ordered Hf₀.₅Zr₀.₅O₂ in Pc, no. 7, complex formed by an aluminum substitutional on zirconium and a tantalum substitutional on hafnium, an ordered alloy | PBE0 (remark: some electrons of Al_Zr–Ta_Hf(-4) may be the host's own; some electrons of Al_Zr–Ta_Hf(-5) may be the host's own; Al_Zr–Ta_Hf(-5) may not be converged) | ε(-4/-5) − Ev 5.87 eV
Ca₂Pb in Pnma, no. 62, antimony substitutional on lead | hybrid DFT (HSE06) (remark: further charges may be stable) | ε(+1/0) − Ev 0.36 eV | Ec − ε(+1/0) 0.00 eV
MgCuAs in P4/nmm, no. 129, selenium substitutional on arsenic | hybrid DFT (HSE06) (remark: further charges may be stable) | ε(+1/0) − Ev 0.22 eV | Ec − ε(+1/0) 0.01 eV
brannerite-type CdV2O6 in C2/m, V on Cd's site | r2SCAN with HSE06 band edges (remark: further charges may be stable) | ε(+3/+1) − Ev 1.87 eV | Ec − ε(+3/+1) 1.82 eV | ε(+1/0) − Ev 2.67 eV | Ec − ε(+1/0) 1.02 eV